Q: What does LDA give for CuFe<sub>3</sub> (Pm-3m)?
A: The magnetization M is 1.33 μB per atom.

Q: What does LDA give for CaSr<sub>2</sub>Se<sub>3</sub> (Cmcm) (shear strain of +2.25% between the [001] and [010] directions)?
A: The computed direct band gap is 2.003 eV.

Task: estimate the HSE06+BSE result for LaAsO4 (I41/amd) (-1% biaxial strain in the (001) plane) (remark: doubtful).
Answer: lowest direct exciton binding energy 0.869 eV and n(589 nm) with excitonic effects 1.903

Task: estimate the BEEF-vdW result for ordered In<sub>0.5</sub>Ga<sub>0.5</sub>As<sub>0.5</sub>Sb<sub>0.5</sub> (P4/mmm) (at 0.5 GPa).
Answer: average DOS within approximately ±0.2 eV of the Fermi level 0.616 states/eV per atom and mean Fermi velocity ⟨v<sub>F</sub>⟩ 7.652 10⁵ m/s

Q: What does PBEsol give for AlNaSi (P4/nmm) (-2% isotropic strain within the (001) plane)?
A: The lattice strain Δd/d<sub>0</sub> of the (001) planes is 1.167 %.

Task: estimate the LDA result for Sn<sub>3</sub>Ag<sub>2</sub>Au<sub>4</sub> (C2/m).
Answer: average DOS within approximately ±0.2 eV of the Fermi level 0.307 states/eV per atom

Task: estimate the SCAN+rVV10 result for InPtTi<sub>6</sub> (Pm-3) (at 6 GPa).
Answer: average DOS within approximately ±0.2 eV of the Fermi level 1.023 states/eV per atom

Q: What does HLE16 give for Na4BaAs2 (R-3m) (+2% biaxial strain in the (10-10) plane)?
A: The conduction-band effective mass is 0.18 m0.

Q: What does r2SCAN give for AlGa<sub>4</sub>BP<sub>4</sub>Sb<sub>2</sub> (Cm)?
A: The formation energy from the elements is -0.31 eV atom⁻¹.

Task: estimate the SevenNet-l3i5 (machine-learned potential) result for GaNiU (P-62m).
Answer: bulk modulus B 107 GPa

Q: What does PBEsol give for YMg<sub>2</sub>SbO<sub>6</sub> (R3) (shear strain of +3.6% between the [0001] and [1-100] directions) (remark: doubtful)?
A: The directional harmonic mean hole mass ⟨1/m<sub>h</sub>*⟩⁻¹ is 3.404 m0.

Q: What does LDA give for Sb<sub>2</sub>OS<sub>2</sub> (C2/m)?
A: The conduction-band effective mass is 0.37 m0.

Task: estimate the MS2 result for AlAsSe (P2<sub>1</sub>/m).
Answer: conduction-band effective mass 0.28 m0

Task: estimate the HSE06 result for FeC<sub>4</sub>O<sub>4</sub> (Ibam) (uniaxially strained by -2% along [100]).
Answer: computed direct band gap 3.093 eV

Q: What does PBEsol give for ordered Zr<sub>0.5</sub>Hf<sub>0.5</sub>N (P3m1)?
A: The volume is 11.6 A^3/atom.

Q: What does HSE06 give for ordered Hf<sub>0.5</sub>Ti<sub>0.5</sub>As<sub>0.5</sub>P<sub>0.5</sub> (P6<sub>3</sub>mc) (remark: without LO-TO splitting)?
A: The highest optical phonon frequency at Γ is 402 1/cm.